First-principles data

| compound | symmetry | system | method | result |
|---|---|---|---|---|
| MgHfNiZn | F-43m | In substituting for Mg, 1 in 8 | DFT (r2SCAN) | a-axis length 6.316 Å; average of the 8 shortest interatomic distances from the doping site 2.772 Å; volume change per atom 0.270 % |
| CdTiN2 | Pna21 | - | hybrid DFT (HSE06) | a-axis length 5.853 Å; lattice parameter b 6.906 Å; lattice parameter c 5.500 Å; ρ 5.626 g/cm3; mean nearest-neighbor separation 1.998 Å; mean Cd–neighbor distance (4 nearest neighbors) 2.279 Å |
| gray antimony (Sb) | - | substitutional Y, 6.25% Y | DFT (r2SCAN) | a-axis length 4.349 Å; average of the 6 shortest interatomic distances from the doping site 3.153 Å; volume change per atom -1.476 % |
| FePt2Cu | Pmmm | Mn substituting for Fe, 1 in 8 | DFT (PBEsol) | a-axis length 3.567 Å; lattice parameter b 3.872 Å; lattice parameter c 3.892 Å; average of the 12 shortest interatomic distances from the doping site 2.682 Å; volume change per atom 0.280 % |
| KZn2BO3Br2 | R32, #155 | substitutional S on the O site, 1 in 12 | hybrid DFT (HSE06) | a-axis length 5.021 Å; lattice parameter c 28.49 Å; mean nearest-neighbor distance d_NN of the dopant site 1.857 Å; volume change per atom 1.014 % |
| ScHfIr2 | Cmmm, #65 | - | DFT (r2SCAN) | a-axis length 4.415 Å; lattice parameter b 4.420 Å; lattice parameter c 6.994 Å; ρ 14.79 g/cm3; mean nearest-neighbor separation 2.806 Å; mean Hf–neighbor distance (14 nearest neighbors) 2.990 Å |
| Sr2Ir3AgGa4 | C222 | Si substituting for Ga (site 3 of 3), 1 in 12 | DFT (PBEsol) | a-axis length 6.088 Å; lattice parameter b 6.093 Å; lattice parameter c 10.27 Å; average of the 5 shortest interatomic distances from the doping site 2.442 Å; volume change per atom -0.544 % |
| chalcopyrite MgSnSb2 | - | substitutional Si on the Sn site, 1 in 10 | DFT (r2SCAN) | a-axis length 6.543 Å; lattice parameter c 12.81 Å; average of the 4 shortest interatomic distances from the doping site 2.604 Å; volume change per atom -1.402 % |